[r2SCAN+rVV10] Pt(111) with a terrace Cl density of 3.7 per nm², etch step *PtCl + *Cl → PtCl2(g) (the Pt is an adatom, and takes Cl from the terrace), 1.07 nm² supercell (remark: its electronic state is in doubt; the saddle may be that of another motion): Pt-Cl separation at the saddle point (bond formed in the reaction) = 3.31 Å, Pt–Cl separation at the saddle point (shortest of 3 bonds broken in the reaction) = 2.70 Å, Pt–Cl separation at the saddle point (longest of 3 bonds broken in the reaction) = 4.97 Å, lower bound on the magnitude of the transition-state imaginary frequency = 73 cm⁻¹